r²SCAN+rVV10 gives chalcopyrite GaAlP2 a formation energy of -0.62 eV per atom.
r²SCAN+U gives Mg2Ni2Ta2O9 (Pbcn) a formation energy of -2.67 eV per atom.
r²SCAN predicts that BeSi3As2 (Cmc21) has a formation energy of -0.17 eV per atom.
r²SCAN+U+rVV10 predicts that CuPdSi2O6 (Pmna) has a formation energy of -2.03 eV per atom.
r²SCAN gives CaMnPt6Al2 (I4/mmm) a formation energy of -0.73 eV per atom.
r²SCAN+rVV10 predicts that Tl15Sr16AuBr32Cl16 (Cmm2) has a formation energy of -1.93 eV per atom.
r²SCAN predicts that Zr6Cu3P8 (P-6m2) has a formation energy of -1.09 eV per atom.
r²SCAN gives KSc4S6 (P2/m) (no spin) a formation energy of -2.12 eV per atom.